DFT results

Crystal; Space group; Case; Method; Result
lithium bismuthate (LiBiO₃); R3̄c, no. 167; (112̄0) face, 5.5 Å thin film; DFT (PBE); ionization potential 6.97 eV
TiW₄; Fmmm, no. 69; -; PET-MAD-S 1.6 (machine-learned potential); formation energy -0.05 eV/atom
AgCl₅Li₄; I4/mmm, no. 139; -; r2SCAN meta-GGA; "calculated widest gap near the Fermi level 2.360 eV; calculated gap between filled and empty levels 2.360 eV"
AsGaInN; R3m, no. 160; -; r2SCAN meta-GGA; formation energy 0.11 eV/atom